Computed values

- Sc₂Rh₃Al [Cmmm]: DFT-r2SCAN average partial charge on scandium by Bader partitioning 1.57 e, average partial charge on rhodium by Bader partitioning -1.61 e, average partial charge on aluminum by Bader partitioning 1.68 e
- KCeUS₄ [Imma]: r²SCAN+rVV10 electron DOS effective mass 2.9 m0, effective density of states in the conduction band at room temperature 1.2e+20 cm^-3, splitting between the lowest CB and the next like-spin CB 0.00 eV, E_CBM(opposite spin) − E_CBM 0.82 eV, hole DOS effective mass 23 m0, effective density of states at the valence band edge at room temperature 2.8e+21 cm^-3